At the r2SCAN with the coupling to phonons level, TiRuRhIn (F-43m) shows an electronic heat capacity coefficient γ_el (r2SCAN functional) of 1.15 mJ/(mol K²).
At the r2SCAN meta-GGA level, K2Mg(CO3)2 (R-3m) shows a ρ of 2.80 g/cm^3, a formation energy ΔE_cp relative to the most competing phases of -12 meV/atom and a cohesive energy (E_coh) of 5.30 eV/atom. As measured, it has a density of 2.671 g/cm³ (single crystal).